First-principles data

orthorhombic BeSiN2 (space group Pna21) by Boltzmann equation in r2SCAN → Wigner coherence term as a fraction of the total lattice thermal conductivity at 300 K (r2SCAN, Boltzmann transport) 0.17 %, κ_ph anisotropy ratio (max/min, 300 K, r2SCAN-BTE) 1.04, κ_lat along the lowest-conductivity axis (T = 300 K, BTE, r²SCAN) 140.96 W/m-K, ⟨Γ/ω⟩ (phonon BTE, r2SCAN, 300 K) 0.16 %, isotropic average of the lattice thermal conductivity tensor at 300 K (Boltzmann transport, r2SCAN meta-GGA) 144.53 W/m-K
orthorhombic GaCuSeS (space group I212121) by TASK → calculated TASK band gap indirectness (E_dir − E_g) 0.00 eV
monoclinic BiSb3Se6 (space group P21/m), temperature: 300 by Boltzmann equation in PBEsol → mean κ_L at 300 K (BTE, PBEsol) 0.58 W/m-K, smallest principal value of the PBEsol BTE lattice thermal conductivity tensor at 300 K 0.26 W/m-K, ratio of κ_ph in the most conductive direction to that in the least conductive (300 K, Boltzmann equation, PBEsol) 3.58, mean relative phonon linewidth at 300 K (BTE, PBEsol) 5.32 %, interband tunnelling share of κ_lat at 300 K (Boltzmann equation, PBEsol functional) 37.85 %
rhombohedral Sb8Te9 (space group R-3m) by HSE06 → calculated minimum direct energy gap 0.07 eV, calculated E_gap with SO coupling 0.00 eV
hexagonal Sc3SeS2 (space group P63/mmc), (10-12)-oriented surface by PBEsol → work function Φ 2.99 eV
rhombohedral GeAs2S4 (space group R-3m) by HSE06+D3 → calculated VBM–CBM gap 1.08 eV
orthorhombic Ga2Ca2S5 (space group Pbca) by r2SCAN → enthalpy of formation -1.54 eV atom⁻¹
monoclinic ordered In0.25Ga0.75N (space group Cm) by r2SCANh → enthalpy of formation -0.47 eV atom⁻¹
tetragonal Sn2InPd (space group P4/mmm), (210)-oriented surface by r2SCAN+rVV10 (remark: perhaps lowered by a distortion) → surface energy σ 0.19 J/m2
orthorhombic Ag2SiS3 (space group Cmc21) by HSE06 → calculated VBM–CBM gap 2.43 eV
tetragonal Bi2Sn2Cs (space group I4/mmm), start: r²SCAN by G0W0 from r2SCAN → τ_e at 2 eV (G₀W₀) 8.9 fs, G₀W₀ IMFP for 2 eV electrons 4.9 nm, inelastic lifetime τ of 2 eV holes in the G0W0 approximation 6.5 fs, G0W0 hole inelastic mean free path at 2 eV 3.2 nm, G₀W₀ IMFP for 5 eV electrons 1.3 nm
rhombohedral Ag4SrSb2 (space group R-3m) by PBEsol, harmonic → PBEsol frequency of the lowest zone-center optical mode (imaginary given as negative) 43 1/cm, GGA-PBEsol frequency of the top Gamma-point phonon excluding the LO shift 151 1/cm, lowest phonon frequency at cell-doubling q-points (PBEsol, negative if imaginary) -16 1/cm, most negative imaginary-mode wavenumber calculated with the PBEsol functional (0 if none) -16 1/cm, maximum lattice vibrational frequency at the PBEsol level 166 1/cm